First-principles data

Compound & Symmetry & System & Functional & Remark & Result \\
\hline
tetragonal Ag-Au-Cu compound Ag5AuCu2 & I4/mmm, #139 & - & DFT-r2SCAN & - & enthalpy of formation 0.0 eV/atom \\
cubic ordered FrBa0.5Sr0.5F3 & Fm-3m, #225 & - & DFT-r2SCAN & - & volume per atom 24 Å^3/atom \\
Z phase (TaCrN) & - & (100) in-plane biaxial strain of -0.5% & r2SCAN-L & - & volume per atom 11 Å^3/atom \\
monoclinic ordered YAl0.5Ga0.5O3 & P2_1/c, #14 & - & DFT-PBEsol & - & polycrystalline longitudinal sound velocity 7.560 km s⁻¹; S-wave velocity of the polycrystalline material 4.161 km s⁻¹; Debye temperature derived from elastic moduli 629.9 K \\
tetragonal ordered Cd0.6Mg0.4S & I-4m2, #119 & - & mBEEF & doubtful: it includes the strain energy of another functional's geometry & enthalpy of formation -1.1 eV/atom \\
trigonal LiAlS2 (lithium aluminum disulfide) & P3m1, #156 & - & DFT-HSE06 & - & CBM effective mass 0.54 m₀ \\
tetragonal Zr-In-Ga compound ZrIn2Ga & I4/mmm, #139 & - & HSEsol & without LO-TO splitting & ω_max(Γ) 201 cm-1 \\
tetragonal Mg-Sc-Ru compound MgSc2Ru & P4/mmm, #123 & lattice fixed to that of MgSc2Zr & DFT-HSE06 & - & calculated band gap Eg 0.0 eV \\
monoclinic ordered In0.5Al1.5NSb & Cm, #8 & - & r2SCAN+SOC & doubtful: it includes the strain energy of another functional's geometry & enthalpy of formation -0.4 eV/atom \\
cubic Zr-Ta-Zn compound ZrTaZn4 & F-43m, #216 & - & r2SCAN+rVV10 & - & volume per atom 15 Å^3/atom \\
hexagonal Zr-Sn compound Zr3Sn & P6_3/mmc, #194 & - & r2SCAN+SOC & - & electronic DOS in a window of about ±0.2 eV centered on the Fermi energy 0.806 states/eV per atom \\
rhombohedral barium calcium arsenide (BaCa8As6) & R-3, #148 & - & DFT-PBEsol & - & crystallographic density Dx 3.462 g/cm³; mean nearest-neighbor separation 2.922 Å; lattice constant a 8.295 Å; cell parameter along the c axis 21.92 Å; average first-shell bond length around the Ca site 3.210 Å \\